Calculated properties

When pyrite-type CdSe2 (space group Pa-3) is calculated with HSE, the net spin moment is 0.0 μB per atom.
We ran PBE0 on tsumgallite (GaO(OH)) and found that its net spin moment is 0.0 μB per atom.
We ran r²SCAN on MgZr2O5 (space group #63) and found that its net spin moment is 0.0 μB per atom.
When Ca2YCu2Si2S (space group #194) is calculated with r²SCAN, the net spin moment is 0.0 μB per atom.
When CoGaO3 (space group #12) is calculated with r²SCAN, the net spin moment is 0.0 μB per atom.
When YAgS2 (space group P-3m1) is calculated with r2SCAN+rVV10, the net spin moment is 0.0 μB per atom.
We ran r2SCAN+rVV10 on MgAlAsSe (space group #31) and found that its net spin moment is 0.0 μB per atom.
We ran r²SCAN on GaSbO4 (space group #109) and found that its net spin moment is 0.0 μB per atom.